{"compound": "step in which surface-bound Al(CH3CH(CH2)CH3)2 and TiBr4 react to leave Al(CH3CH(CH2)CH3)2Br and TiBr3 bound to the aluminum-terminated (110) face of gamma-TiAl", "method": "harmonic transition-state theory on rev-vdW-DF2", "remark": "this method missed its lab check on barriers; the program warned about an electronic state; close to its periodic image, so may depend on the cell's size", "300 °C reverse rate constant per site at unit coverages, log10(k/s⁻¹)": 12.0}
{"compound": "dissociation of adsorbed SiHCl3 into adsorbed SiHCl2 and Cl on Rh(211)", "method": "harmonic transition-state theory on RPBE//rev-vdW-DF2", "remark": "it probably has a faster way to split; the saddle is mainly another motion than the bond's breaking; further bonds break past the saddle", "300 °C reverse rate constant per site at unit coverages, log10(k/s⁻¹)": -4.6, "log10 of the probability of reaction per surface impingement from the gas at 300 °C": -6.7}
{"compound": "COOH* → CO2* + H* on Mo(110) precovered with 10.7 O/nm²", "system": "lateral cell area: 1.12 nm²", "method": "harmonic transition-state theory on r²SCAN+rVV10//rev-vdW-DF2", "remark": "the same calculation in rev-vdW-DF2 missed its lab check on clean surfaces' barriers; the layer rearranges into a lower form than its reference; the layer has a lower arrangement that the search missed; the barrier may be far too high, as the path may not begin at the reactant's lowest pose; the layer rearranges into a higher form than its reference, and a lower one may exist", "300 °C reverse rate constant per site at unit coverages, log10(k/s⁻¹)": 0.8}
{"compound": "the reaction Ru(EtCp)(dmpd)* → Ru(cyclo[C(CHCH3)CHCHCHCH])(dmpd)* + H* on Ru(0001)", "system": "dmpd: 2,4-dimethylpentadienyl", "method": "harmonic transition-state theory on r²SCAN+rVV10//rev-vdW-DF2", "remark": "the same calculation in rev-vdW-DF2 missed its lab check on barriers", "300 °C reverse rate constant per site at unit coverages, log10(k/s⁻¹)": -16.2, "log10 of the probability of reaction per surface impingement from the gas at 300 °C": 0.0}
{"compound": "reaction MoO2Cl2* + SiI3* → MoO2Cl* + SiClI3* on the Si-terminated tetragonal MoSi2(112) surface", "method": "harmonic transition-state theory on r²SCAN+rVV10//rev-vdW-DF2", "remark": "the same calculation in rev-vdW-DF2 missed its lab check on barriers; the surface itself rearranges; an adsorbate has partly split; close to its periodic image, so may depend on the cell's size; only an estimate, as no saddle converged", "300 °C reverse rate constant per site at unit coverages, log10(k/s⁻¹)": -5.4}
{"compound": "reaction Ti(cyclo[CCHCHCHCH])(CH3)2(Cp)* → Ti(CH3)2(Cp)* + cyclo[CCHCHCHCH]* on Si-terminated C54-TiSi2(111)", "method": "harmonic transition-state theory on rev-vdW-DF2", "remark": "this method missed its lab check on barriers; the surface itself rearranges; the path may rise further; only an estimate, as no saddle converged", "300 °C reverse rate constant per site at unit coverages, log10(k/s⁻¹)": 7.6}
{"compound": "SiH2I2* → SiHI2* + H* on Si-precovered Ni/Si-terminated NiSi(111) (2.6 Si/nm²)", "system": "lateral cell area: 1.16 nm²", "method": "harmonic transition-state theory on RPBE//rev-vdW-DF2", "remark": "DFT didn't follow the whole path", "300 °C reverse rate constant per site at unit coverages, log10(k/s⁻¹)": 0.4, "log10 of the probability of reaction per surface impingement from the gas at 300 °C": -11.8}
{"compound": "SiF* + H* → HF* + Si* on an Si-terminated tetragonal-phase WSi2(112) slab", "method": "harmonic transition-state theory on RPBE//rev-vdW-DF2", "300 °C reverse rate constant per site at unit coverages, log10(k/s⁻¹)": 6.8}
{"compound": "step in which adsorbed AlH(CH3)2Cl and adsorbed TaCl4 react to give adsorbed Al(CH3)2Cl and adsorbed TaHCl4 on Al-terminated Al3Ta(110)", "method": "harmonic transition-state theory on r²SCAN+rVV10//rev-vdW-DF2", "remark": "the same calculation in rev-vdW-DF2 missed its lab check on barriers; the barrier may be too low, as DFT didn't follow the whole path; a much lower path may exist", "300 °C reverse rate constant per site at unit coverages, log10(k/s⁻¹)": -0.6}
{"compound": "AlH(CH3)2Cl* + CoCl* -> AlH(CH3)Cl* + Co(CH3)Cl* on Al/Co-terminated CoAl (110)", "method": "harmonic transition-state theory on optB88-vdW//rev-vdW-DF2", "remark": "the same calculation in rev-vdW-DF2 missed its lab check on barriers; only an estimate, as no saddle converged; further bonds break past the saddle", "300 °C reverse rate constant per site at unit coverages, log10(k/s⁻¹)": 4.6}
{"compound": "elementary step CH3CH2CH3* + * → CH3CH2CH2* + H* on CoSi2(111) with Si termination", "method": "harmonic transition-state theory on RPBE//rev-vdW-DF2", "300 °C reverse rate constant per site at unit coverages, log10(k/s⁻¹)": 1.8, "log10 of the probability of reaction per surface impingement from the gas at 300 °C": -16.3}
{"compound": "dissociation of adsorbed SiH2Cl2 into adsorbed SiH2Cl and Cl on Ir(111)", "method": "harmonic transition-state theory on RPBE//rev-vdW-DF2", "remark": "it probably has a faster way to split; only an estimate, as no saddle converged; a reactant or product has no intact minimum", "300 °C reverse rate constant per site at unit coverages, log10(k/s⁻¹)": 4.1}
{"compound": "the reaction CH3NH2* → CH3* + NH2* on Al-terminated RuAl(100)", "method": "harmonic transition-state theory on rev-vdW-DF2", "remark": "this method missed its lab check on barriers", "300 °C reverse rate constant per site at unit coverages, log10(k/s⁻¹)": -10.7, "log10 of the probability of reaction per surface impingement from the gas at 300 °C": -8.6}
{"compound": "the reaction SiI4* → SiI3* + I* on Si-terminated TaSi2(10-12)", "method": "harmonic transition-state theory on RPBE//rev-vdW-DF2", "remark": "the surface itself rearranges; it probably has a faster way to split", "300 °C reverse rate constant per site at unit coverages, log10(k/s⁻¹)": 1.5}
{"compound": "fragmentation of surface-bound Al(CH3CH(CH2)CH3)3Cl into Al(CH3CH(CH2)CH3)2Cl and CH3CH(CH2)CH3 adsorbates on the (110) face of IrAl with a mixed aluminum–iridium top layer", "method": "harmonic transition-state theory on rev-vdW-DF2", "remark": "this method missed its lab check on barriers; an adsorbate has partly split; the path may not begin at the reactant's pose; DFT didn't follow the whole path", "300 °C reverse rate constant per site at unit coverages, log10(k/s⁻¹)": -0.6}
{"compound": "adsorbed Ti(CH3)2 + adsorbed H → adsorbed Ti(CH3) + adsorbed CH4 on Al-terminated Al3Ti(110)", "method": "harmonic transition-state theory on rev-vdW-DF2", "remark": "this method missed its lab check on barriers; the saddle is only one stage's, and another may be higher; DFT didn't follow the whole path", "300 °C reverse rate constant per site at unit coverages, log10(k/s⁻¹)": 6.5}
{"compound": "the reaction RhCl(PF3)2* + Si* → Rh(PF3)2* + SiCl* on Si-terminated MnP-type RhSi(011) (axes b < a < c)", "method": "harmonic transition-state theory on RPBE//rev-vdW-DF2", "300 °C reverse rate constant per site at unit coverages, log10(k/s⁻¹)": 7.4}
{"compound": "Mo(NH2)I3* → MoI3* + NH2* on the Mo/N-terminated β-Mo2N(001) surface", "method": "harmonic transition-state theory on rev-vdW-DF2", "remark": "this method missed its lab check on barriers; the program warned about an electronic state; further bonds break past the saddle", "300 °C reverse rate constant per site at unit coverages, log10(k/s⁻¹)": 9.3}
{"compound": "the reaction Al(acac)I2* → Al(acac)I* + I* on Al/Rh-terminated RhAl(110)", "system": "acac: acetylacetonate", "method": "harmonic transition-state theory on rev-vdW-DF2", "remark": "this method missed its lab check on barriers; a pose with a barely broken bond is lower; the barrier may be too low, as DFT didn't follow the whole path", "300 °C reverse rate constant per site at unit coverages, log10(k/s⁻¹)": 10.8}
{"compound": "dissociation of adsorbed C2H4 into adsorbed CH2CH and H on the N/Ti-terminated TiN(100) surface", "method": "harmonic transition-state theory on RPBE//rev-vdW-DF2", "300 °C reverse rate constant per site at unit coverages, log10(k/s⁻¹)": 7.5, "log10 of the probability of reaction per surface impingement from the gas at 300 °C": -15.8}
{"compound": "Al(CH3)2* + CuCl* → Al(CH3)2Cl* + Cu* on θ-CuAl2(001) (Al termination)", "method": "harmonic transition-state theory on optB88-vdW//rev-vdW-DF2", "remark": "the same calculation in rev-vdW-DF2 missed its lab check on barriers; the surface itself rearranges; the saddle is only one stage's, and another may be higher; DFT didn't follow the whole path", "300 °C reverse rate constant per site at unit coverages, log10(k/s⁻¹)": 8.8}
{"compound": "elementary step Hf(NH2)I2* → HfI2* + NH2* on HfN(100) with mixed Hf/N termination", "method": "harmonic transition-state theory on rev-vdW-DF2", "remark": "this method missed its lab check on barriers; the program warned about an electronic state", "300 °C reverse rate constant per site at unit coverages, log10(k/s⁻¹)": 9.3}
{"compound": "elementary step SiBrCl3* + * → SiBrCl2* + Cl* on Mo3Si(110) with Si termination", "method": "harmonic transition-state theory on r²SCAN+rVV10//rev-vdW-DF2", "remark": "the same calculation in rev-vdW-DF2 missed its lab check on barriers; DFT didn't follow the whole path", "300 °C reverse rate constant per site at unit coverages, log10(k/s⁻¹)": -0.1, "log10 of the probability of reaction per surface impingement from the gas at 300 °C": -2.1}